compound; case; method; remark; ⁷¹Ga quadrupolar coupling constant C_Q [MHz]; asymmetry parameter η of the electric field gradient tensor
amorphous InGaZnO4 of low density (4.75 g/cm³); "Ga atom (bonded to 4 O; 3.16 Å from the defect) at an O vacancy holding one H (charge -1; as H on metal; the missing O was bonded to 2 In, 1 Ga and 1 Zn; nearest metals Zn at 2.1 Å, Ga at 2.2 Å, In at 2.6 Å, Ga at 3.2 Å and In at 3.2 Å)"; r2SCAN; "such values missed their lab check; a learned potential made the glass; it may ionize in a larger cell; metals trap two of the electrons, and in HSE06 such forms are almost never as stable as charge +1; includes a lasting rearrangement of the glass"; -17.5; 0.11